tetragonal Zr5AlPb2 in I4/mcm, no. 140, neutral vacancy on the Pb sublattice (V_Pb), under lead-rich conditions; r²SCAN; defect formation enthalpy ΔHf 3.21 eV
orthorhombic BaCO3 in Pnma, no. 62, neutral vacancy on the C sublattice (V_C), under carbon-rich conditions; r²SCAN; defect formation enthalpy ΔHf 6.81 eV